Calculated properties

## TaAs (tantalum arsenide) (space group P-6m2)
PBE results
density of states within about 0.4 eV of the Fermi energy: 0.170 states/eV per atom